Compound; Symmetry; System; Functional; Remark; γ_surf [J/m2]
Hf3O4(CO4); I-42m; (112) surface; r2SCAN; -; 0.56
orthorhombic KNbO6Te; Ima2; (001) surface; r2SCAN; -; 0.93
cubic CuInIrY; F-43m; (110) surface; r2SCAN; -; 1.07
LaRh2Si2; I4/mmm; (105) surface; r2SCAN; -; 1.50
orthorhombic CaO3Ti; Pnma; (121) surface; r2SCAN; -; 1.17
Hf3SeS; P4/nmm; (001) surface; r²SCAN+D4; -; 0.18
orthorhombic Ba3MoO9Y2; Immm; (001) surface; r2SCAN; -; 1.07
Cs2Cu3Au3S4; P-1; (001) surface, another cut; r²SCAN+rVV10; may be polar; 0.59
tetragonal C2IrLa; P41; (111) surface; r2SCAN; -; 1.26
AsTe5; Cmmm; (110) surface; r²SCAN+rVV10; -; 0.31
Cs2CaSnBr6; P21/c; (100) surface; r²SCAN+rVV10; -; 0.20
tetragonal Ge3La2Ru3; P4/nmm; (001) surface; r2SCAN; -; 0.42
tetragonal Co4Ge6Mn; I-42m; (110) surface; r2SCAN; -; 1.32
hexagonal Fe3ScSi2; P6/mmm; (30-31) surface; r2SCAN; -; 2.16
tetragonal Ba4P2S; I-42d; (321) surface; r²SCAN+rVV10; -; 0.71
rhombohedral NP3Sr6; R-3; (21-34) surface; r²SCAN+rVV10; -; 0.73
TiNb15Co16Ge12Si4; R3m; (10-10) surface, no spin; r2SCAN; -; 2.70
monoclinic Co4Ga3Y5; Pm; (101) surface; r2SCAN; -; 1.03
triclinic Ca15Hf2O48Tc2Ti13; P1; (010) surface; r2SCAN; -; 1.29
orthorhombic AlCu3Er3Si2; Cmc21; (011) surface; r2SCAN; -; 1.35
half-Heusler GeIrTa; -; (331) surface; r2SCAN; may be polar; 2.52
Ni16CoSi7O32; P-43m; (110) surface; r²SCAN+U; may be polar; 1.98
SrCaO2; P4/mmm; (001) surface; r2SCAN; -; 0.67
tetragonal NbO3Ta2; P4/mmm; (210) surface; r2SCAN; -; 2.23